Calculated properties

At the r²SCAN+rVV10 level, cubic NaF (100)/monoclinic La2SiO5 (010) shows a work of separation of 0.582 J/m², a shortest distance across of 2.18 Å and an interface dipole of -1.05 eV.
At the r²SCAN+rVV10 level, hexagonal VB2 (10-11)/hexagonal Ti3AlC2 (0001) shows a work of separation of 4.64 J/m², a shortest distance across of 2.18 Å and a contact potential of -0.0877 eV.
According to r²SCAN+rVV10 with HSE06 band edges, P6/mmm NbAu2(11-20) on P-3m1 MgO2H2(0001), fit 2 (remark: this method failed a lab check: a barrier's change between two metals on one substrate) has an electron barrier of 2.56 eV and a hole barrier of 3.98 eV.
At the r²SCAN+rVV10 level, rhombohedral PdCoO2 (01-15)/cubic BaTe (100) (remark: this method failed a lab check: work of separation) shows a work of separation of 1.34 J/m².
According to HSE06 + SOC, ZnTe/MgSe on ZnTe(001) has an electron barrier from the first layer into the second of -0.248 eV, a hole barrier from the first layer into the second of 1.65 eV, a theoretical first layer's gap of 1.99 eV and a theoretical second layer's gap of 3.39 eV.
At the r²SCAN+rVV10 with HSE06 band edges level, ZrSeS on Mo0.5W0.5Se2 (remark: this method failed a lab check: barrier for holes) shows a hole barrier from the lower sheet into the upper of 0.754 eV.
At the r²SCAN+rVV10 level, Fm-3m NaF(100) on P4/nmm Ba2OTe(001) shows a work of separation of 0.295 J/m², a shortest distance across of 3.11 Å and an interface dipole of -0.754 eV.
According to DFT (r2SCAN), Tl2ZnSnO6 (space group #73) has a density of 8.63 g/cm³, an energy above competing phases of 48 meV/atom and a cohesive energy of 3.79 eV/atom.
At the r²SCAN+rVV10 level, cubic GaAs (110)/hexagonal MoS2 (0001) shows a work of separation of 0.262 J/m², a shortest distance across of 3.41 Å and an interface dipole of -0.125 eV.
According to r²SCAN+rVV10, cubic Au (111)/cubic ZnGa2O4 (111), coincidence cell 2 (remark: this method failed a lab check: work of separation) has a work of separation of 1.77 J/m².
According to r²SCAN+rVV10 with HSE06 band edges, a cubic LiI (110)/tetragonal AlInAs2 (100) [zincblende (110)] heterostructure, coincidence cell 2 has a valence offset (film less substrate) of -1.77 eV and a conduction offset (film less substrate) of 1.79 eV.
At the DFT (r2SCAN) level, cubic zirconium nitride shows a density of 7.25 g/cm³, an energy above competing phases of 16 meV/atom, a cohesive energy of 7.18 eV/atom and a states at Fermi level of 0.32 per eV per atom. Experimentally, it has a density of 7.3 g/cm³ (rocksalt, X-ray density) and a cohesive energy of 335 kcal/mol.
At the DFT (r2SCAN) level, Ho4Pt9Al24 (space group #2) (remark: 4f moments left out) shows a net magnetic moment of 0.00 μB per atom.
According to r²SCAN+rVV10, hexagonal PtSb (10-10)/cubic KMgH3 (100) has a shortest distance across of 1.89 Å and an interface dipole of 2.70 eV.
According to r²SCAN+rVV10 with HSE06 band edges, rhombohedral Al2O3 (11-23) covered by hexagonal WN (0001), coincidence cell 3 (remark: this method failed a lab check: a barrier's change between two metals on one substrate) has an electron barrier of 3.72 eV and a hole barrier of 4.48 eV.
According to r²SCAN+rVV10 with HSE06 band edges, a cubic RbI (100)/cubic K2Se (110) heterostructure has a valence offset (film less substrate) of -1.25 eV and a conduction offset (film less substrate) of 0.392 eV.
At the r²SCAN+rVV10 level, monoclinic Nb6C5 (110)/cubic SrF2 (111) shows a shortest distance across of 2.12 Å and an interface dipole of 0.937 eV.
According to r²SCAN+rVV10 with HSE06 band edges, a cubic SrO (100)/orthorhombic Rb2PtS2 (001) heterostructure has a valence offset (film less substrate) of -1.37 eV and a conduction offset (film less substrate) of 0.997 eV.
According to DFT (r2SCAN), Ta3C2 (space group #164) has a formation energy of -0.69 eV per atom.
At the r²SCAN+rVV10 level, cubic InAs (110)/tetragonal Ba2CaWO6 (112) shows a work of separation of 0.836 J/m², a shortest distance across of 2.11 Å and an interface dipole of 0.895 eV.
At the DFT (r2SCAN) level, Mo on Si(001) shows an interface energy of 0.949 J/m².
According to r²SCAN+rVV10, Fm-3m NaBr(100) on P-4m2 AlGaAs2(001) [zincblende (100)], fit 2 has a work of separation of 0.415 J/m², a shortest distance across of 3.04 Å and an interface dipole of -0.601 eV.
At the a dielectric-dependent hybrid + SOC level, the LaxY1−xScO3 (x = 0.5)–SrSnO3 heterointerface grown on Sr0.5Pb0.5HfO3(001) (remark: this method failed a lab check: barrier for electrons) shows an electron barrier from the first layer into the second of -2.71 eV.
According to r²SCAN+rVV10, N-terminated δ-MoN-type MoN (11−20) covered by Au (001) has a work of separation of 0.990 J/m², a work of adhesion (at most twice the metal's surface energy) of 0.987 J/m², a contact angle of 107 degrees and a spacing of 1.44 Å.